First-principles data

| formula | symmetry | theory | result |
|---|---|---|---|
| monoclinic Tl2FeCl2F2 | C2/m, no. 12 | r²SCAN+U+rVV10 | sizes of spin moments (with spin-orbit coupling, Fe) 3.36 μB |
| triclinic AgAu2F8 | P-1, no. 2 | r²SCAN+rVV10 | sizes of spin moments (with spin-orbit coupling, Ag) 0.52 μB |
| tetragonal Sr4PdTl3 | P4/mmm, no. 123 | r2SCAN | sizes of spin moments (with spin-orbit coupling, Tl) 0.22 μB |
| Zr3TeCl7 | P3m1 | r²SCAN+rVV10 | sizes of spin moments (with spin-orbit coupling, Zr) 0.49 μB |
| monoclinic KPuSnS3 | P21/m, no. 11 | r²SCAN+rVV10 | sizes of spin moments (with spin-orbit coupling, Pu) 4.52 μB; net spin moment (with spin-orbit coupling) 4.84 μB per formula unit |
| triclinic NaAg2IrBr8 | P-1, no. 2 | r²SCAN+rVV10 | sizes of spin moments (with spin-orbit coupling, Ag) 0.16 μB |
| cubic Sr2CrReO6 | Fm-3m, no. 225 | r2SCAN | sizes of spin moments (with spin-orbit coupling, Cr) 2.19 μB; sizes of spin moments (with spin-orbit coupling, Re) 0.80 μB; net spin moment (with spin-orbit coupling) 1.05 μB per formula unit |